{"compound": "reaction AlH3(N(CH3)3)* → AlH3* + N(CH3)3* on Mo(110) precovered with 10.7 F per nm²", "system": "lateral cell area: 1.12 nm²", "method": "harmonic transition-state theory on rev-vdW-DF2", "remark": "this method missed its lab check on clean surfaces' barriers; the layer has a lower arrangement that the search missed; the barrier may be too high, as the path starts above the reactants' lowest state; the layer rearranges into a higher form than its reference, and a lower one may exist; only an estimate, as no saddle converged; may be too fast, as any rise to the separated fragments isn't counted", "log10 γ (reaction probability per gas-phase collision with the surface, no blocking by the layer, 300 °C)": 0.0}